Calculations on a surface Zn atom (bonded to 3 O, and to O of the adsorbate; 0.1 Å above the adsorbate-free surface's top heavy atom) beside intact adsorbed HCOOH on clean (10$\bar{1}$0) surface of wurtzite ZnO (adsorption density 0.75 nm⁻²) with PBEsol ΔSCF on r²SCAN+rVV10 geometries (remark: at best metastable, as a reacted form is lower) yield a core-level Zn 2p3/2 binding-energy shift (relative to the substrate's own line) of 0.14 eV.